r²SCAN+rVV10 predicts that a (11-20)-oriented trigonal TlCdCrCl6 surface in P312, #149 (slab thickness = 6.5 Å) has an E_vac − E_CBM of 5.45 eV.

HSE gives Co2Ni2Cu3 in Cm a net spin moment of 0.77 μB/atom.

PET-OMat-S+D3(BJ) (machine-learned potential) predicts that monoclinic Rb6Na2Au4BiSb3 in Cm, #8 has an atomic volume of 33.9 A^3/atom.

r²SCAN+SOC gives an antimony dopant on a silicon site (site 1 of 2) in orthorhombic Ti2Si3 in Fmmm, #69 (sublattice concentration 1/18) a substitution energy of 0.47 eV.